With PET-MAD-S 1.6 (machine-learned potential), we obtain for K2CaCdSb2 [P-4m2] (remark: without LO-TO splitting) a maximum zone-center phonon frequency (no LO-TO splitting) of 206 1/cm.
Calculations on ScZrRuCo [P4mm] (-1.2% biaxial strain in the (100) plane) with DFT-HSE06 (remark: without LO-TO splitting) yield a maximum zone-center phonon frequency (no LO-TO splitting) of 330 1/cm.
With DFT-PBEsol, we obtain for francium rubidium silver telluride (FrRbAg2Te2) [P-3m1, No. 164] (remark: without LO-TO splitting) a maximum zone-center phonon frequency (no LO-TO splitting) of 140 1/cm.
Calculations on the Fe-Sn-Al compound Fe3SnAl2 [P4/mmm, No. 123] with DFT-HSE06 (remark: doubtful; without LO-TO splitting) yield a maximum zone-center phonon frequency (no LO-TO splitting) of 296 1/cm.
With DFT-PBEsol, we obtain for the Mn-Fe-Al compound MnFe2Al3 [P4/mmm, No. 123] (at 4 GPa) (remark: without LO-TO splitting) a maximum zone-center phonon frequency (no LO-TO splitting) of 367 1/cm.
Calculations on Li2K2SeTe [P4mm, No. 99] (+1.2% uniaxial strain along [110]) with r²SCAN+D3(BJ) (remark: without LO-TO splitting) yield a maximum zone-center phonon frequency (no LO-TO splitting) of 356 1/cm.
With GFN1-xTB (tight binding), we obtain for NbWSSe3 [P3m1] (+1.6% biaxial strain in the (0001) plane, other dimensions held) (remark: doubtful: it relaxed to a cell whose proportions differ from the given one's by over 8%; without LO-TO splitting) a maximum zone-center phonon frequency (no LO-TO splitting) of 313 1/cm.
With DFT-PBEsol, we obtain for tantalum selenide (TaSe4) [P4/mcc, No. 124] (remark: without LO-TO splitting) a maximum zone-center phonon frequency (no LO-TO splitting) of 229 1/cm.
Calculations on GeSi5C5Sn [P3m1, No. 156] with PET-MAD-S 1.6 (machine-learned potential) (remark: without LO-TO splitting) yield a maximum zone-center phonon frequency (no LO-TO splitting) of 909 1/cm.
With r²SCAN+rVV10, we obtain for thallium tin gallium fluoride (TlSnGaF6) [P3, No. 143] (remark: without LO-TO splitting) a maximum zone-center phonon frequency (no LO-TO splitting) of 554 1/cm.
Calculations on V3Ni2 [I4/mmm] with PET-OMat-S (machine-learned potential) (remark: without LO-TO splitting) yield a maximum zone-center phonon frequency (no LO-TO splitting) of 299 1/cm.
Calculations on Sn4PbSeTe4 [I4mm, No. 107] with MACE-MPA-0 (machine-learned potential) (remark: without LO-TO splitting) yield a maximum zone-center phonon frequency (no LO-TO splitting) of 139 1/cm.